clean ($\bar{1}$11) face of ZrO$_{2}$ in the monoclinic phase, surface Zr atom (bonded to 7 O, and to Cl of the adsorbate; 1.4 Å below the adsorbate-free surface's top heavy atom) beside the adsorbed product of the step HfCl3* → HfCl2* + Cl* (earlier: HfCl4 dissociates at its bond to Cl), coverage 0.75 per nm² by r2SCAN ΔSCF on r2SCAN+rVV10 geometries (remark: its lab check passed, but had no case like this; its calibration, in a metal, may not carry over; the product may have lower forms; less sure for a transition metal in a compound) => Zr 3d5/2 XPS peak position on a binding-energy scale zeroed at the adsorbate-free surface's vacuum level and calibrated with one measured line 186.72 eV